Calculated properties

diamond cubic Si in #227, complex formed by a S substitutional and Ni at an interstitial site, charge +1, spin 1/2, about C1 symmetry, nucleus: Si with 4 Si at 2.35 to 2.36 Å, 4.64 Å from the atom with the most spin / HSE06 (remark: the isotropic part lacks core polarization) / eigenvalue of A(²⁹Si) closest to zero: -33.3 MHz / intermediate-magnitude principal value of the ²⁹Si hyperfine tensor: -34.4 MHz / ²⁹Si A-tensor eigenvalue of greatest magnitude: -41.9 MHz
4H-CSi, complex formed by a substitutional B impurity at the Si site and a substitutional vanadium impurity at the Si site, 4H polytype, charge -1, spin 1/2, on the hexagonal site of Si and the quasi-cubic site of Si, about C1 symmetry, nucleus: Si with 4 C at 1.85 to 1.89 Å, 3.11 Å from the atom with the most spin / HSE06 (remark: the isotropic part lacks core polarization) / eigenvalue of A(²⁹Si) closest to zero: -30.8 MHz / intermediate-magnitude principal value of the ²⁹Si hyperfine tensor: -31.2 MHz / ²⁹Si A-tensor eigenvalue of greatest magnitude: -36.8 MHz
O₄SiZr in #141, substitutional La impurity at the Zr site, charge +1, spin 1, about C1 symmetry, nucleus: Si with 4 O at 1.60 to 1.65 Å, 1.65 Å from the atom with the most spin / HSE06 (remark: the defect's images may have set the spin's place; the isotropic part lacks core polarization) / eigenvalue of A(²⁹Si) closest to zero: 11.3 MHz / intermediate-magnitude principal value of the ²⁹Si hyperfine tensor: 12.7 MHz / ²⁹Si A-tensor eigenvalue of greatest magnitude: 13.1 MHz
β-N₄Si₃ in #176, complex formed by a substitutional B impurity at the Si site and a substitutional Mg impurity at the Si site, charge -2, spin 1/2, about Cs symmetry, nucleus: Si with 4 N at 1.73 to 1.77 Å, 3.19 Å from the atom with the most spin, mean of 2 alike / HSE06 (remark: the isotropic part lacks core polarization) / eigenvalue of A(²⁹Si) closest to zero: 1.72 MHz / intermediate-magnitude principal value of the ²⁹Si hyperfine tensor: 3.62 MHz / ²⁹Si A-tensor eigenvalue of greatest magnitude: 3.66 MHz
hafnon (HfO₄Si), complex formed by a substitutional F impurity at the O site and a substitutional La impurity at the Hf site, charge -1, spin 1/2, about Cs symmetry, nucleus: Si with 4 O at 1.64 to 1.68 Å, 2.87 Å from the atom with the most spin / HSE06 (remark: this charge is never the stable one; the isotropic part lacks core polarization) / eigenvalue of A(²⁹Si) closest to zero: -23.0 MHz / intermediate-magnitude principal value of the ²⁹Si hyperfine tensor: -23.1 MHz / ²⁹Si A-tensor eigenvalue of greatest magnitude: -49.7 MHz